DFT results

GGA-PBE predicts that AgAsSe2 (R-3m) has an average DOS within approximately ±0.2 eV of the Fermi level of 0.100 states/eV per atom.

In the lab, SSeZr (P-3m1) shows a band gap of 1.46 eV (single crystal, n-type, approximate). GW (G0W0@LDA) gives SSeZr (P3m1, No. 156) a calculated energy gap of 0.9 eV.

GGA-PBEsol predicts that La2RuAlO6 (I4/m) (+1% biaxial strain in the (001) plane, other dimensions held) has an average DOS within approximately ±0.2 eV of the Fermi level of 0.432 states/eV per atom, a spin polarization ratio near the Fermi energy of -86.14 %, a maximum site-projected spin moment of 0.545 μB, a strain-induced change in total energy of 3.035 meV/atom and a mean in-plane stress σ∥ (positive = tensile) of 4.198 GPa.

GGA-PBE predicts that Mn3Co6Ga2Sb (P-3m1) has a cell length a of 4.109 angstrom, a lattice constant c of 10.09 angstrom, a calculated density of 8.770 g/cm³ and a mean NN distance of 2.469 angstrom.

r²SCAN predicts that orthorhombic zinc silicon nitride (external pressure of 5 GPa) has an average volume per atom of 10 A^3/atom.

GGA-PBE gives Co2Si2TiV (Pmc2_1, No. 26) (under uniaxial strain of +1.2% in the [001] direction) a calculated energy gap of 0.0 eV.

MACE-MPA-0 (machine-learned potential) gives Al3Cu4PtRu4 (Cm, No. 8) (ε_biax = +2% in the (001) plane) a strain-induced change in total energy of 5.691 meV/atom and a mean in-plane stress σ∥ (positive = tensile) of 2.455 GPa.

PBE+D3(BJ) gives ordered Sn0.5Ge0.5 (Pmma, No. 51) (+0.75% [100]/[010] shear strain) a strain-induced change in total energy of 0.108 meV/atom and a tangential stress of 0.152 GPa.

Measurements on unstrained CoAl (CsCl type, Pm-3m) find a bulk modulus of 162 GPa. GGA-PBEsol predicts that beta-cobalt monoaluminide (same cell size and shape as CoFe) (remark: doubtful) has a bulk modulus B of 216 GPa.

GGA-PBEsol gives layered lithium nickel dioxide (R-3m, No. 166) an average volume per atom of 8 A^3/atom.

In experiments on Fe (bcc, Im-3m), the Young's modulus is 200 GPa (298 K). In experiments on Fe (fcc, Fm-3m), the ordered moment is 0.7 μB (for Fe, metastable fcc phase). In experiments on Fe (α, Im-3m), the shear modulus is 82 GPa (293 K). GGA-PBEsol predicts that Fe (elemental iron) (Fm-3m, No. 225) (remark: doubtful) has a GH of 193.7 GPa, an isotropic Young's modulus in the Voigt–Reuss–Hill (VRH) scheme of 482.1 GPa, an elastic stiffness coefficient c11 of 472.1 GPa, an elastic stiffness coefficient c12 of 235.3 GPa, an elastic stiffness coefficient c44 of 269.4 GPa and a maximum site-projected spin moment of 0.389 μB.

GGA-PBEsol gives AlGaInP3 (P3m1, No. 156) (same cell size and shape as InGaAlAs3) (remark: doubtful) a static dielectric constant ε0 of 15.